## clean (111)-oriented Cu2O surface, surface Cu atom (bonded to O, and to Cl of the adsorbate; 0.7 Å below the adsorbate-free surface's top heavy atom) beside reacted SiH2Cl2 (split into ClH2Si (on Cu and O) and Cl (on Cu)), coverage 0.81 × 10¹⁴ cm⁻²
HSE06 ΔSCF on r²SCAN+rVV10 geometries results
remark: its lab check passed, but had no case like this; another termination may be more stable; the surface is metastable, as it has a lower form; includes a rearrangement of the slab; other products may be lower; less sure for a transition metal in a compound
copper 2p3/2 core-electron binding energy shift (ΔCEBE) from the same level in the substrate: 0.35 eV

## Ni2Si (Pnma), Pt at the Si position (Pt_Si)
r²SCAN results
QTAIM atomic charge q(Pt): -0.69 e
local magnetic moment on Pt: 0 Bohr magnetons
Ω_rel: 7.0 Å^3
shortest Pt-Ni interatomic distance: 2.44 Å
shortest Pt-Si interatomic distance: 2.73 Å

## hydroxylated rutile SnO2(110), with 4.7 terminal OH and 4.7 bridging OH per nm², reaction OH* + phenol → OPh* + H2O (surface group's replacement), 1.29 nm² cell
RPBE//r²SCAN+rVV10 results
remark: not checked against measurements; sensitive to the slab's thickness
Ea from the adsorbed state: 1.44 eV
TS energy vs. separated reactants: 1.53 eV
reverse barrier height with respect to the products in their adsorbed state: 0.99 eV
overall energy barrier including desorption (largest rise from any state to a later one): 1.53 eV

## O/Al(100) at a coverage of 3.1 atoms/nm², recoil ejection of O from the surface, outermost O atom with 3 O-Al bonds to the surface, recoil along the outward surface normal, 1.27 nm² cell, 0 K
r²SCAN results
mean length of its O–Al bonds with the surface prior to the kick: 1.85 Å
q_Bader of the kicked O (before the kick): -1.75 e
average Bader charge on the bonded Al neighbours prior to recoil: 1.11 e

## a shorted capacitor of tetragonal (P42/nmc) Hf0.5Zr0.5O2 (100) between N-ended TiN(111) electrodes, 8 cation planes thick, ordered alloy, clamped to the polar phase's lattice, pseudocubic indices, fourfold axis in the plane along the polar phase's long axis, rock-salt TiN strained to fit the film, abrupt single-domain model, at the narrower of its two interfaces
r²SCAN+rVV10 results
remark: not checked against measurements; the film didn't stay uniform, so its phase and any polarization are only the starting ones; an electrode reconstructed; the film reconstructed here
interplanar distance from the film's interfacial cation layer to the nearest electrode plane: 2.94 Å
Δz_buckling (first electrode layer): 0.27 Å
Q_Bader/A of the electrode's nearer half: -0.06 e/nm²
mean QTAIM charge of the outermost O atoms in the film: -1.29 e
largest outward offset of the film's O from its terminal cation layer: 0.74 Å

## amorphous In-Zn-O with In:Zn = 1:1, Zn atom (with a share of the trapped electrons; neighbours O at 1.86, 1.99 and 2.01 Å; nearest metal In at 2.66 Å; 5.62 Å from the defect) at interstitial H (charge -1; as a hydroxyl; nearest metals In at 2.5 Å, In at 2.7 Å, In at 2.8 Å, In at 2.8 Å and In at 3.1 Å)
r²SCAN results
remark: not checked against measurements; a learned potential made the glass; it may ionize in a larger cell; metals trap two of the electrons, and in HSE06 such forms are almost never as stable as charge +1; without the cell's charged background, about 0.2 eV higher per unit of positive charge; with the core hole its sign may differ
ΔEB(Zn 1s, initial state) with respect to the pristine-film Zn average: 0.72 eV
Zn 1s binding energy shift in the initial-state approximation, relative to the same atom without the defect: 0.62 eV

## SiHI2 adsorbed on Si-terminated Mo3Si(110) precovered with 8.9 Cl per nm², 1.35 nm² cell
r²SCAN+rVV10//rev-vdW-DF2 results
remark: the same calculation in rev-vdW-DF2 missed its lab check on clean surfaces; the surface itself rearranges
ΔEf (vs. HI(g), SiH4(g), H2(g)): -0.69 eV

## rutile TiO2 (P42/mnm), Tc on Ti's site, charge 0, spin 3/2, about D2h symmetry, nucleus: Ti with 6 O at 1.93 to 2.00 Å, 2.98 Å from the atom with the most spin, mean of 2 alike
DD-PBE0 on HSE06 geometries results
remark: not checked against measurements
⁴⁷Ti QCC: -17.4 MHz

## freestanding HfO2 membrane with (001) faces and 6 cation layers, derived from the monoclinic P21/c polymorph, 2×1 cell, bare, La–F codoped (1 La for Hf, 1 F for O) per 53 Å² cell, dopants in the middle layers
r²SCAN+rVV10 results
remark: not checked against measurements; the k-mesh can miss a band edge
higher of the two faces' vacuum levels minus the valence band edge energy: 7.41 eV
lower of the two faces' vacuum levels minus the valence band edge energy: 7.06 eV
electron affinity (E_vac − EC), higher-E_vac face: 3.49 eV
electron affinity (E_vac − EC), lower-E_vac surface: 3.14 eV
computed electronic band gap (counting any surface states): 3.92 eV

## substitutional In on the Ta site in amorphous Cu50Ta50, mean of the per-site values
RPBE on r²SCAN geometries results
remark: not checked against measurements; a learned potential made the glass; only 2 sites gave a value
E_sub with μ_In and μ_Ta set to the bulk elements: 0.58 eV

## wurtzite-structured Al0.86Sc0.14N(0001) thin film with titanium (0001) top and bottom electrodes shorted together, 8 cation planes thick, ordered alloy with zigzag chains of the rarer cation, hcp Ti strained to fit the film, single domain, at the interface that the polarization points toward
r²SCAN+rVV10 results
remark: not checked against measurements; an interface reacted
areal number density of film Sc to electrode Ti contacts: 11.5 per nm²
min. contact length (film Sc to electrode Ti): 2.86 Å
mean interfacial bond length between film Sc and electrode Ti: 3.51 Å

## clean Ir(111), surface Ir atom (bonded to H and 9 Ir; 0.1 Å above the adsorbate-free surface's top heavy atom) beside the adsorbed product of the step OH* → O* + H* (earlier: OH is adsorbed alone), coverage 0.98 × 10¹⁴ cm⁻²
PBEsol ΔSCF on r²SCAN+rVV10 geometries results
remark: the product may have lower forms
Ir 4f7/2 BE (vs. EF, one-point calibration to experiment): 60.47 eV
iridium 4f7/2 core-electron binding energy shift (ΔCEBE) from the same level in the substrate: -0.34 eV

## interstitial H in amorphous InGaZnO4, 168-atom sample no. 1
DD-PBE0 + transition-state theory with r²SCAN prefactors results
remark: a learned potential made the glass; the activation energy is too high, to judge by measurements
log D0 (base 10, D0 in cm²/s) from the Arrhenius relation D = D0 exp(-Ea/kT), q = +1, 100 to 400 °C: -0.2

## zinc-blende GaP (F-43m), P on Ga's site, net spin 0 μB at charge +2 and 1 μB at charge +1
DD-r²SCAN results
remark: such values missed their lab check
full width at half maximum of the emission band at 0 K for electron capture at charge +2: 0.14 eV
0 K emission peak width (FWHM) for capture of a VBM hole by the +1 charge state: 0.25 eV

## cubic SrTiO3 (Pm-3m) with Sb on 3.7% of the Ti sites (6.2×10²⁰ cm⁻³), periodic array of neutral dopants, at the undoped r2SCAN lattice, no spin-orbit coupling
TASK on r²SCAN geometries results
remark: not checked against measurements; forms that distort the whole host were lower
cell volume times rms matrix element of the dopant potential between conduction states separated by 0.54 Å⁻¹ and lying 0.04 eV from the band edge: 36 eV Å³

## vitreous Si2N2O, reaction Si-N + H2S → Si-SH + H-N of one molecule with one Si-N bond, at one 1.69 Å bond picked as typical, with the attacked Si bonded to 3 N and 1 O, and the leaving N to 3 Si at angles of 121° and 139° to the bond, with the molecule beside it, before it reacts
r²SCAN+rVV10 results
remark: a learned potential made the glass; other bonds change too
Si–N distance (attacked atom to leaving atom): 1.73 Å
distance of the molecule's sulfur atom from the attacked silicon atom: 2.40 Å
distance between the attacking molecule's sulfur and the transferring hydrogen: 1.34 Å
d(N_leaving–H_transferred): 2.52 Å